Computed values

Compound; Symmetry; System; Functional; Remark; Highest optical phonon frequency at Γ [1/cm]
MnGe2I6; C2/m; on the lattice of MgGe2I6; r2SCAN+rVV10; without LO-TO splitting; 177
Ca6HfO8; No. 225; -; PBEsol; without LO-TO splitting; 606
Sn3SeS5; No. 146; -; r2SCAN+D3(BJ); without LO-TO splitting; 336
CuPS; No. 31; -; PBEsol; without LO-TO splitting; 482
SrRuZn; No. 187; -; HSEsol; "doubtful: it relaxed to a cell whose proportions differ from the given one's by over 8%; without LO-TO splitting"; 225
SrB2SiS6; P1; on the lattice of BaB2SiS6; PBEsol; without LO-TO splitting; 699
In5AlP4Bi2; No. 156; -; PBEsol; without LO-TO splitting; 399
YAuSTe; R-3m; on the lattice of LaAuSTe; rVV10; without LO-TO splitting; 264
Sr2PdAgN; No. 123; -; HSE03; without LO-TO splitting; 580
HgMg3Se3Te; No. 156; +2.4% equibiaxial strain in (11-20); PBEsol; without LO-TO splitting; 281
La2AlGaO6; No. 148; -; HSE06; without LO-TO splitting; 751
Sc2SbAsO6; R3m; +1.6% biaxial strain in the (10-10) plane, other dimensions held; r2SCAN; without LO-TO splitting; 741
NbRh2Al3; No. 123; +2% equibiaxial strain in (001); PBEsol; without LO-TO splitting; 386
Bi2Sb2S3Te3; R-3m; -; LDA; without LO-TO splitting; 238
Ga3AlBP5; No. 160; -1.5% uniaxial strain parallel to [11-20]; PBEsol; without LO-TO splitting; 703
elpasolite Cs2KCuF6; -; -; MACE-MPA-0 (machine-learned potential); without LO-TO splitting; 448
CaAgLaGa; F-43m; -; PBEsol+D3; without LO-TO splitting; 172
HgMn3SeTe3; No. 156; -; PBEsol; "not the ground state; without LO-TO splitting"; 219
Ba2Lu2O5; No. 123; -3% equibiaxial strain in (001); r2SCAN; without LO-TO splitting; 697
Ti2BC; No. 38; -; r2SCAN; without LO-TO splitting; 670
ZrTi2N; No. 65; -; SevenNet-l3i5 (machine-learned potential); without LO-TO splitting; 490
BaCo2Sn2; I4/mmm; -; r2SCAN; without LO-TO splitting; 213
InAl3As2Sb2; No. 160; -; AM05; without LO-TO splitting; 353
Ti2VNi; No. 123; -; PBEsol; without LO-TO splitting; 288
Pb4SnSTe4; No. 166; +2% (10-10) biaxial strain, out-of-plane dimension fixed; HSE06; without LO-TO splitting; 179
BaTiV2O8; No. 164; -; PET-OMat-S (machine-learned potential); without LO-TO splitting; 943
ZrSnSSe3; No. 156; external pressure of 2 GPa; LDA; without LO-TO splitting; 306
Ba2Fe2OSe2F2; I4/mmm; -; PBEsol; without LO-TO splitting; 383
CrSeTe; No. 156; -; rVV10; without LO-TO splitting; 235
In3GaSeS3; No. 6; -3% equibiaxial strain in (001); PBEsol; "doubtful: it relaxed to a cell whose proportions differ from the given one's by over 8%; without LO-TO splitting"; 323
Ni2AuGa; No. 123; -; HSE06; without LO-TO splitting; 238
Ba2ScTiO6; Fm-3m; -; LDA; without LO-TO splitting; 749